DFT results

O-doped Σ13 (510)[001] symmetric tilt grain boundary in bcc Mo, area per solute atom of 0.76 nm²; RPBE (remark: the same calculation in r2SCAN missed its lab check); minimum segregation energy over all sites, relative to an interstitial site in bulk Mo (negative if bound): -2.42 eV